CsGdTeSe (P63mc) / r2SCAN+rVV10 / conduction-band effective mass parallel to the ab plane 0.55 mₑ / electron mass parallel to the c-axis 0.65 mₑ
Cr$_2$S$_3$O$_{12}$ (R-3) / r2SCAN+U / conduction-band effective mass parallel to the ab plane 4.7 mₑ / electron mass parallel to the c-axis 3.8 mₑ